Calculated properties

PET-OMat-S (machine-learned potential) predicts that Pb3CdTe4 [R-3m] (remark: without LO-TO splitting) has a highest zone-center phonon of 119 cm-1.